DFT results

According to r²SCAN, the (130) surface of Zr5Ge3Te (Cmcm) has a surface energy of 1.39 J/m².

At the r2SCAN+U+rVV10 level, a (001)-oriented surface of Cs2La2Ti3O10 (I4/mmm) shows a surface energy of 0.20 J/m².

At the GGA-PBEsol level, a (10-11)-oriented surface of BaScGa (P-62m) shows a surface energy of 0.64 J/m².

At the r²SCAN level, a (010)-oriented surface of MnFe4Si3 (Amm2) shows a surface energy of 2.07 J/m².

At the r2SCAN+rVV10 level, a (110)-oriented surface of Ag2HgGeTe4 (I-4) shows a surface energy of 0.43 J/m².

According to r2SCAN+U, the (110) surface of Mg3CdV4F16 (Cmmm) has a surface energy of 0.86 J/m².

According to r²SCAN, the (11-24) surface of GdBeGe (P63/mmc) has a surface energy of 1.48 J/m².

At the r2SCAN+rVV10 level, the (102) surface of Rb4K4Hg3CdTe4 (P4mm) shows a surface energy of 0.36 J/m².

According to r²SCAN, a (110)-oriented surface of Lu2Si2O7 (C2/m) has a surface energy of 1.16 J/m².

According to r²SCAN, a (001)-oriented surface of Ag2Ga2SeS3 (C2) has a surface energy of 0.42 J/m².

According to r2SCAN+U+rVV10, a (21-30)-oriented surface of MoO3 (P6_3/m) has a surface energy of 0.41 J/m².

At the r²SCAN level, a (221)-oriented surface of Ti8O2N3 (C2/m) shows a surface energy of 1.64 J/m².

According to r²SCAN, a (331)-oriented surface of FeCuAl2 (Fm-3m) has a surface energy of 1.76 J/m².

According to r2SCAN+rVV10, a (20-1)-oriented surface of K2MoO4 (C2/m) has a surface energy of 0.34 J/m².

According to r²SCAN, the (10-11) surface of Ti2TaN3 (P63/mmc) has a surface energy of 2.78 J/m².

According to r²SCAN, the (201) surface of LaIrO3 (Pnma) has a surface energy of 1.40 J/m².

According to r²SCAN, a (116)-oriented surface of chalcopyrite BeSnP2 has a surface energy of 1.07 J/m².

According to r²SCAN, a (031)-oriented surface of Hf3Co2CuInSb2 (Imm2) (spin-paired calculation) (remark: may be polar) has a surface energy of 1.81 J/m².

At the r²SCAN level, a (113)-oriented surface of W3BeB3 (Cmcm) shows a surface energy of 2.56 J/m².

At the r2SCAN+rVV10 level, a (0001)-oriented surface of Li2TlMgSbSe4 (R3m) (remark: may be polar) shows a surface energy of 0.40 J/m².

At the r²SCAN level, a (211)-oriented surface of D8m Mo5Si3 shows a surface energy of 2.53 J/m².

According to r²SCAN, a (010)-oriented surface of Y2NiSi3Se (Cmcm) (spin-paired calculation) has a surface energy of 0.42 J/m².

According to r²SCAN, a (110)-oriented surface of CaFe2Al8Si2 (Cmcm) (spin-paired calculation) has a surface energy of 1.42 J/m².

According to r²SCAN, the (20-1) surface of RbGa4O(OH)3F8 (Cm) has a surface energy of 0.55 J/m².